r2SCAN gives a (001)-oriented slab of Hf1 Si1 Ta1 (≈7-Å-thick layer with the outermost Hf substituted by Zr, indices in the ordered crystal's lattice basis) a N(E) within ~0.2 eV of E<sub>F</sub> of 0.663 states/eV per atom.

r2SCAN+rVV10 gives the (001) surface of Cu2 Li2 S4 Ti1 (I-42m, tetragonal) (d<sub>slab</sub> = 5.6 Å) an electron affinity of 2.0 eV.

r2SCAN predicts that the Mg<sub>Ir</sub>[0] defect in Ir1 Mg1 O4 (P2<sub>1</sub>/c, monoclinic) (supercell of 24 atoms) has a N(E) within ~0.4 eV of E<sub>F</sub> of 0.621 states/eV per atom.

HSE06 gives the (001) surface of Ge5Si (C2/m) (10.2 Å film, hydrogen-capped) an electron affinity of 3.2 eV.

PET-OMat-S (machine-learned potential) gives the (010) surface of FeSeS (P21/c) (5.5 Å film) a surface energy of 0.9 J/m².

WC predicts that the (111) surface of Te1 Ti3 (Pm-3m, cubic) (d<sub>slab</sub> = 14.1 Å) has a N(E) within ~0.2 eV of E<sub>F</sub> of 1.256 states/eV per atom.

OFR2 predicts that NaLi5O6 (R32) has a computed energy gap of 1.8 eV.

PBEsol gives HfPdAs (P-62m) a volume per atom of 17 Å3/atom.